Calculated properties

Task: estimate the r2SCAN+rVV10 result for Im-3m Ta(111) on P-4m2 AlGaAs2(100) [zincblende (110)], fit 4.
Answer: shortest nearest-neighbour distance across the interface 2.51 angstrom and interface dipole Δ -0.862 eV

Q: What does r2SCAN+rVV10 give for P213 PtAl(100) on Ia-3 In2O3(100), fit 2?
A: The shortest nearest-neighbour distance across the interface is 1.74 angstrom.

Q: What does r2SCAN+rVV10 give for Fm-3m TiN(100) on Fm-3m Rb2Se(111)?
A: The shortest nearest-neighbour distance across the interface is 2.94 angstrom and the interface dipole Δ is 1.64 eV.

Task: estimate the r2SCAN+rVV10 result for BaMoO$_3$(111) (Pm$\bar{3}$m) on top of Ho$_2$O$_2$Se(0001) (P$\bar{3}$m1).
Answer: shortest nearest-neighbour distance across the interface 2.06 angstrom and interface dipole Δ 0.805 eV